Within r2SCAN, orthorhombic CuTcO4 (Cmcm, no. 63) is found to have a ΔH_f of -1.3 eV atom⁻¹. When Cu3Se2 (umangite, tetragonal, P-421m) is measured, the density is 6.604 g/cm³ (298 K, natural mineral). Within r2SCAN, cubic Cu3Se2 (Ia-3d, no. 230) (non-spin-polarized) is found to have a D_calc of 6.69 g/cm³, an atomization energy per atom of 3.39 eV atom⁻¹ and a D(E_F) of 0.719 per eV per atom. Bi2O3 (Pnma) was studied in a learned potential, on slabs that it relaxed and DFT didn't, where its weighted surface energy ⟨γ⟩ from the Wulff construction (slabs optimised with an ML potential, not with DFT) equals 0.43 J/m^2, its area fraction of the dominant facet family in the Wulff shape (MLIP-relaxed slabs, no DFT relaxation) equals 35 %, its Wulff shape flatness (MLIP-relaxed slabs, no DFT relaxation) equals 1.29, its Wulff shape elongation (MLIP-relaxed slabs, no DFT relaxation) equals 1.04 and its sphericity of the equilibrium crystal shape from slabs relaxed with a machine-learning potential rather than DFT equals 0.92. Within r2SCAN+rVV10, Au2ThBr4Cl2 (P42/mnm) is found to have a D_calc of 6.11 g/cm³, an energy above the convex hull of competing phases of 221 meV per atom and an atomization energy per atom of 3.60 eV atom⁻¹. Within r2SCAN, orthorhombic Co3Ni (Pmma, no. 51) is found to have a volume per atom of 11 Å³/atom. Within r2SCAN, SrIr4In2Ge4 (I-42m) is found to have a D_calc of 10.81 g/cm³ and an atomization energy per atom of 5.15 eV atom⁻¹. Within r2SCAN, a neutral O vacancy in NdCu3Ru4O12 (Im-3) (O-rich) is found to have a ΔE_f of 3.6 eV. orthorhombic Cs7Pt4AuBr8Cl16 (Cmm2, no. 35) was studied in HSEsol, where its ΔH_f equals -1.2 eV atom⁻¹. hexagonal TaMoS3 (P6322, no. 182) was studied in r2SCAN, where its D_calc equals 7.15 g/cm³, its energy above the convex hull of competing phases equals 44 meV per atom and its atomization energy per atom equals 5.52 eV atom⁻¹. Within r2SCAN+rVV10, a (11-20)-oriented surface of rhombohedral In7P5Te3 (R3m, no. 160) is found to have an E_surf of 0.7 J/m^2. When Al2Te3 (phase not stated) is measured, the band gap is 2.5 eV. Within HSE06, tetragonal Al2Te3 (dialuminum tritelluride) (I-42d, no. 122) is found to have a calculated E_gap of 3.1 eV. In the lab, MnF2 (rutile, P42/mnm) shows a band gap of 9.0 eV. cubic MnF2 (manganous fluoride) (Fm-3m, no. 225) was studied in HSE06, where its calculated E_gap equals 5.3 eV. Within r2SCAN+rVV10, chalcopyrite CuBSe2 (I-42d, no. 122) is found to have a volume per atom of 17 Å³/atom. hexagonal Be2SiC2 (P63cm, no. 185) was studied in HSE06, where its calculated E_gap equals 2.9 eV. trigonal Na2Nb4Mo2O17 (P321, no. 150) was studied in HSE06, where its ΔH_f equals -2.4 eV atom⁻¹. Within HSE06, tetragonal Sr4Cu(PO4)3 (I-42d, no. 122) is found to have a calculated minimum direct energy gap of 4.40 eV and a calculated electronic band gap E_g with SOC included of 4.34 eV. Within HSE06, rhombohedral Ba4Sr5Mn8TiO27 (R3m, no. 160) is found to have a calculated minimum direct energy gap of 3.77 eV. monoclinic Cd5Al4S11 (C2, no. 5) was studied in r2SCAN+rVV10, where its magnetic moment equals 0.0 μ_B/atom. trigonal InNbMoO7 (P-3, no. 147) was studied in r2SCAN+rVV10, where its ΔH_f equals -2.3 eV atom⁻¹. Within r2SCAN+rVV10, tetragonal Ru4ZnAl2Sn (P4/mmm, no. 123) is found to have a ΔH_f of -0.3 eV atom⁻¹. Within RPBE, monoclinic Pd7PtIn2Al2 (Pm, no. 6) (remark: +1.57 eV on another face) is found to have a RPBE-calculated oxygen adsorption energy ΔE_O* of 0.46 eV. orthorhombic Sc2BiTe (Pbcm, no. 57) was studied in r2SCAN+rVV10, where its ΔH_f equals -1.1 eV atom⁻¹. Within HSE06, LiMg14InSe2S14 (P4/mmm) is found to have a ΔH_f of -1.5 eV atom⁻¹. monoclinic CoNi3Pt2 (P2/c, no. 13) was studied in r2SCAN, where its magnetic moment equals 0.8 μ_B/atom.